DFT results

crystal	system	theory	remark	result
Si(100)-(2×1), with one H on each dimer atom	reaction Hf(OiPr)4 → HfC12H28O4(H)* (in which the surface's Si-H bond parts, with what it took from the surface in brackets; Hf(OiPr)4 = tetraisopropoxohafnium), 2.36 nm² cell, gas at 10 Pa	transition-state theory on optB88-vdW//r2SCAN+rVV10	r2SCAN+rVV10 missed its lab check on sticking probabilities; other bonds change too; the product can fall back, so it assumes a further step that takes 1 s; with estimated vibrations	log10 of the site-normalised net rate (s⁻¹) at 150 °C, parallel reactions not considered -8.6; log10 of the site-normalised net rate (s⁻¹) at 250 °C, parallel reactions not considered -10.2; log10 of the site-normalised net rate (s⁻¹) at 350 °C, parallel reactions not considered -11.3; log10 of the site-normalised net rate (s⁻¹) at 450 °C, parallel reactions not considered -12.0
TiN (100), bare	reaction [C11H19O2]* + Mo(CO)6 → [C11H19O2]Mo(CO)5* + CO at a full inhibitor layer of 2,2,6,6-tetramethyl-3,5-heptanedione (enol) (bound by Hthd → C11H19O2* + ½ H2; 1.7 per nm²), 1.78 nm² cell, gas at 10 Pa	transition-state theory on optB88-vdW//r2SCAN+rVV10	not checked against measurements; from a constrained structure, not a true saddle; its electronic state is in doubt; with estimated vibrations	log10 of the site-normalised net rate (s⁻¹) at 150 °C, parallel reactions not considered -23.5; log10 of the site-normalised net rate (s⁻¹) at 250 °C, parallel reactions not considered -19.4; log10 of the site-normalised net rate (s⁻¹) at 350 °C, parallel reactions not considered -16.6
bare Mo(110) slab	reaction CoCp2 → Co(C5H5)* + C5H5* (CoCp2 = bis(cyclopentadienyl)cobalt), 1.12 nm² cell, gas at 10 Pa	transition-state theory on r2SCAN+rVV10	this method missed its lab check on sticking probabilities; crowded by its periodic images; from a constrained structure, not a true saddle; the adsorbed molecule has a nearly broken bond; with estimated vibrations	log10 of the site-normalised net rate (s⁻¹) at 150 °C, parallel reactions not considered -4.9; log10 of the site-normalised net rate (s⁻¹) at 250 °C, parallel reactions not considered -1.5; log10 of the site-normalised net rate (s⁻¹) at 350 °C, parallel reactions not considered 0.9; log10 of the site-normalised net rate (s⁻¹) at 450 °C, parallel reactions not considered 2.6
amorphous SiO2 with 4.1 OH per nm²	reaction C2H6ClSi* + H2 → C2H7ClSi + H* at a full inhibitor layer of dichlorodimethylsilane (bound by SiMe2Cl2 + H* → SiC2H6Cl* + HCl; 2.8 per nm²), 1.45 nm² cell, gas at 10 Pa	transition-state theory on r2SCAN+rVV10	this method missed its lab check on layers' densities and losses; one patch of a glass that a learned potential made; the loss may only thin the layer; the slab has a lower form	log10 of the site-normalised net rate (s⁻¹) at 150 °C, parallel reactions not considered -27.7; log10 of the site-normalised net rate (s⁻¹) at 250 °C, parallel reactions not considered -22.0; log10 of the site-normalised net rate (s⁻¹) at 350 °C, parallel reactions not considered -18.1; log10 of the site-normalised net rate (s⁻¹) at 450 °C, parallel reactions not considered -15.3
hydroxyl-covered (-111) face of monoclinic-phase HfO₂ with 2.3 singly coordinated and 2.3 bridging OH species per nm²	reaction O-[C3H9Si]* + HfCl4 → O-HfCl3* + [C3H9Si]Cl at a full inhibitor layer of (dimethylamino)trimethylsilane (bound by SiMe3(NMe2) + H* → SiC3H9* + C2H7N; 3.1 per nm²), less one molecule per cell,, 1.31 nm² cell, gas at 10 Pa	transition-state theory on optB88-vdW//r2SCAN+rVV10	not checked against measurements; the reference layer relaxed to a lower form; with estimated vibrations	log10 of the site-normalised net rate (s⁻¹) at 150 °C, parallel reactions not considered -3.4; log10 of the site-normalised net rate (s⁻¹) at 250 °C, parallel reactions not considered -0.3; log10 of the site-normalised net rate (s⁻¹) at 350 °C, parallel reactions not considered 1.9
amorphous Al₂O₃ with no terminating surface groups	reaction SiMe3(NMe2) → SiC4H12N* + CH3* (SiMe3(NMe2) = (dimethylamino)trimethylsilane), 1.11 nm² cell, gas at 10 Pa	transition-state theory on ωB97M-V//r2SCAN+rVV10	r2SCAN+rVV10 missed its lab check on sticking probabilities; one patch of a glass that a learned potential made; the product can fall back, so it assumes a further step that takes 1 s	log10 of the site-normalised net rate (s⁻¹) at 150 °C, parallel reactions not considered 0.3; log10 of the site-normalised net rate (s⁻¹) at 250 °C, parallel reactions not considered 2.5; log10 of the site-normalised net rate (s⁻¹) at 350 °C, parallel reactions not considered 3.5; log10 of the site-normalised net rate (s⁻¹) at 450 °C, parallel reactions not considered 1.9
clean distorted cubic-phase TaN(100)	reaction MoO2Cl2 → MoO2Cl* + Cl* at a full inhibitor layer of aniline (bound by aniline → C6H6N* + ½ H2; 3.9 per nm²), 1.54 nm² cell, gas at 10 Pa	transition-state theory on rev-vdW-DF2//r2SCAN+rVV10	not checked against measurements; a surface atom is drawn up, over an unknown barrier; from a constrained structure, not a true saddle; its electronic state is in doubt; the adsorbed precursor is ionized, so this holds only at about one per cell; the ideal slab's distortion is peculiar to this cell; the product can fall back, so it assumes a further step that takes 1 s; the top may be a constrained point on the way into the layer; with estimated vibrations	log10 of the site-normalised net rate (s⁻¹) at 250 °C, parallel reactions not considered -9.2; log10 of the site-normalised net rate (s⁻¹) at 400 °C, parallel reactions not considered -10.5; log10 of the site-normalised net rate (s⁻¹) at 550 °C, parallel reactions not considered -11.3
amorphous WO₃, OH coverage 4.1 nm⁻² (native WOx model)	reaction Ru(chd)(CO)3 → Ru(chd)(CO)2* + CO (Ru(chd)(CO)3 = tricarbonyl(1,3-cyclohexadiene)ruthenium), 1.46 nm² cell, gas at 10 Pa	transition-state theory on HSE06-D3(BJ)//r2SCAN+rVV10	r2SCAN+rVV10 missed its lab check on sticking probabilities; a lower path may exist; one patch of a glass that a learned potential made	log10 of the site-normalised net rate (s⁻¹) at 150 °C, parallel reactions not considered -11.5; log10 of the site-normalised net rate (s⁻¹) at 250 °C, parallel reactions not considered -9.3; log10 of the site-normalised net rate (s⁻¹) at 350 °C, parallel reactions not considered -7.7; log10 of the site-normalised net rate (s⁻¹) at 450 °C, parallel reactions not considered -6.6
non-crystalline Ta₂O₅ with 4.7 OH nm⁻², on which O-H* + MoOF₄ → O-MoOF₃* + HF has taken place	reaction MoOF3* + H2 → MoHOF2* + HF, 1.27 nm² cell, gas at 10 Pa	transition-state theory on optB88-vdW//r2SCAN+rVV10	not checked against measurements; an unconfirmed saddle; one patch of a glass that a learned potential made; the precursor's own reaction is doubtful; the slab has a lower form; with estimated vibrations	log10 of the site-normalised net rate (s⁻¹) at 150 °C, parallel reactions not considered -13.4; log10 of the site-normalised net rate (s⁻¹) at 250 °C, parallel reactions not considered -9.9; log10 of the site-normalised net rate (s⁻¹) at 350 °C, parallel reactions not considered -7.7; log10 of the site-normalised net rate (s⁻¹) at 450 °C, parallel reactions not considered -6.2
bare Cu(110) slab	reaction Ru(tmm)(CO)3 → C7H5O3Ru* + H* (by C-H scission; Ru(tmm)(CO)3 = tricarbonyl(trimethylenemethane)ruthenium), 1.08 nm² cell, gas at 10 Pa	transition-state theory on r2SCAN+rVV10	this method missed its lab check on sticking probabilities; a higher saddle may lie on the way; assumes that the H is carried off; the adsorbed molecule has a nearly broken bond; with estimated vibrations	log10 of the site-normalised net rate (s⁻¹) at 150 °C, parallel reactions not considered 0.8; log10 of the site-normalised net rate (s⁻¹) at 250 °C, parallel reactions not considered 3.2; log10 of the site-normalised net rate (s⁻¹) at 350 °C, parallel reactions not considered 4.1; log10 of the site-normalised net rate (s⁻¹) at 450 °C, parallel reactions not considered 4.1
wurtzite CoO(0001) with 5.7 bridging OH per nm² (a model of cobalt's native oxide)	reaction O-H* + Hf(NMe2)4 → O-Hf(NMe2)3* + HNMe2 (Hf(NMe2)4 = tetrakis(dimethylamido)hafnium) at a full inhibitor layer of (dimethylamino)trimethylsilane (bound by SiMe3(NMe2) + H* → SiC3H9* + C2H7N; 2.8 per nm²), less one molecule per cell,, 1.40 nm² cell, gas at 10 Pa	transition-state theory on rev-vdW-DF2//r2SCAN+rVV10	not checked against measurements; this method nearly closes the oxide's gap; with estimated vibrations	log10 of the site-normalised net rate (s⁻¹) at 150 °C, parallel reactions not considered -5.3; log10 of the site-normalised net rate (s⁻¹) at 250 °C, parallel reactions not considered -5.7; log10 of the site-normalised net rate (s⁻¹) at 350 °C, parallel reactions not considered -5.9
amorphous Si₃N₄ with 4.3 NH₂ and 4.3 NH per 100 Å² of surface	reaction [C6H5O]* + Hf(NMe2)4 → NMe2* + [C6H5O]Hf(NMe2)3 (Hf(NMe2)4 = tetrakis(dimethylamido)hafnium) at a full inhibitor layer of phenol (bound by phenol → C6H5O* + H*; 1.7 per nm²), less one molecule per cell,, 1.16 nm² cell, gas at 10 Pa	transition-state theory on r2SCAN+rVV10	not checked against measurements; from a constrained structure, not a true saddle; its edge-sharing tetrahedra may be unusually reactive; one patch of a glass that a learned potential made; the slab has a lower form; with estimated vibrations	log10 of the site-normalised net rate (s⁻¹) at 150 °C, parallel reactions not considered -8.2; log10 of the site-normalised net rate (s⁻¹) at 250 °C, parallel reactions not considered -7.8; log10 of the site-normalised net rate (s⁻¹) at 350 °C, parallel reactions not considered -7.5
bare C54 TiSi₂(001) surface	reaction C2H3O2* + H2 → AcOH + H* at a full inhibitor layer of acetic acid (bound by AcOH → C2H3O2* + H*; 3.2 per nm²), 1.57 nm² cell, gas at 10 Pa	transition-state theory on rev-vdW-DF2//r2SCAN+rVV10	r2SCAN+rVV10 missed its lab check on layers' densities and losses; other bonds change too; the loss may only thin the layer; the saddle covers only part of the step; the slab has a lower form	log10 of the site-normalised net rate (s⁻¹) at 150 °C, parallel reactions not considered -9.4; log10 of the site-normalised net rate (s⁻¹) at 250 °C, parallel reactions not considered -5.9; log10 of the site-normalised net rate (s⁻¹) at 350 °C, parallel reactions not considered -3.8; log10 of the site-normalised net rate (s⁻¹) at 450 °C, parallel reactions not considered -2.6
hexagonal La₂O₃(0001) surface with a hydroxyl density of 10.0 OH/nm²	reaction Ru(tmm)(CO)3 → Ru(tmm)(CO)2* + CO (Ru(tmm)(CO)3 = tricarbonyl(trimethylenemethane)ruthenium), 1.20 nm² cell, gas at 10 Pa	transition-state theory on rev-vdW-DF2//r2SCAN+rVV10	this method missed its lab check on sticking probabilities; a lower path may exist; includes a rearrangement of the surface; other bonds change too; the slab has a lower form; the surface has many forms, and lower ones may exist; with estimated vibrations	log10 of the site-normalised net rate (s⁻¹) at 150 °C, parallel reactions not considered -14.0; log10 of the site-normalised net rate (s⁻¹) at 250 °C, parallel reactions not considered -11.6; log10 of the site-normalised net rate (s⁻¹) at 350 °C, parallel reactions not considered -9.9; log10 of the site-normalised net rate (s⁻¹) at 450 °C, parallel reactions not considered -8.7
bare W(110) slab	reaction Hf(NMe2)4 → Hf(NMe2)3* + NMe2* (Hf(NMe2)4 = tetrakis(dimethylamido)hafnium) at a full inhibitor layer of octylphosphonic acid (bound by OctPO3H2 → PC8H18O3* + ½ H2; 5.4 per nm²), 1.48 nm² cell, gas at 10 Pa	transition-state theory on r2SCAN+rVV10	not checked against measurements; a surface atom is drawn up, over an unknown barrier; from a constrained structure, not a true saddle; its electronic state is in doubt; the final products' energy is unknown; the inhibitors move aside, over an unknown barrier; with estimated vibrations	log10 of the site-normalised net rate (s⁻¹) at 150 °C, parallel reactions not considered -184.0; log10 of the site-normalised net rate (s⁻¹) at 250 °C, parallel reactions not considered -150.2; log10 of the site-normalised net rate (s⁻¹) at 350 °C, parallel reactions not considered -127.2
OH-terminated a-MoO₃ (4.1 OH/nm²) as a model for molybdenum native oxide	reaction O-H* + Hf(NMe2)4 → O-Hf(NMe2)3* + HNMe2 (Hf(NMe2)4 = tetrakis(dimethylamido)hafnium) at a full inhibitor layer of bis(dimethylamino)dimethylsilane (bound by SiMe2(NMe2)2 + H* → SiC4H12N* + C2H7N; 2.0 per nm²), 1.46 nm² cell, gas at 10 Pa	transition-state theory on HSE06-D3(BJ)//r2SCAN+rVV10	not checked against measurements; from a constrained structure, not a true saddle; one patch of a glass that a learned potential made; the true top may be higher; with estimated vibrations	log10 of the site-normalised net rate (s⁻¹) at 150 °C, parallel reactions not considered 4.1; log10 of the site-normalised net rate (s⁻¹) at 250 °C, parallel reactions not considered 4.1